Calculated properties

compound; symmetry; theory; bulk modulus B0 [GPa]; lab value
BAl4As4Sb; I-4m2, No. 119; PBEsol; 74; -
Ga2AlSb2As; Imm2, No. 44; PET-OMat-S (machine-learned potential); 50; -
Lu2Ga; I4/mmm; PBEsol; 66; -
AgGaCl4 (silver tetrachlorogallate); I-4, No. 82; MACE-MPA-0 (machine-learned potential); 5; -
fluorite-type barium dibromide; Fm-3m, No. 225; PBEsol; 28; BaBr2 (Pnma): bulk modulus = 38.6 GPa
Hf3TiRh4As4 (hafnium titanium rhodium arsenide); P-43m, No. 215; PBEsol; 168; -
La6P4SeS; C2/m, No. 12; SevenNet-0 (machine-learned potential); 71; -
Ti3Mo2Rh intermetallic; P4/mmm, No. 123; PET-OMat-S (machine-learned potential); 174; -
MgZnGe2As4; I-4, No. 82; HSEsol; 68; -
BaGa2S2Se2; Cccm, No. 66; PET-OMAD-S (machine-learned potential); 31; -
Sc3Se2S2; C2/m, No. 12; MACE-MPA-0 (machine-learned potential); 57; -
Mg2Si2P2SbAs; P1, No. 1; PBEsol; 63; -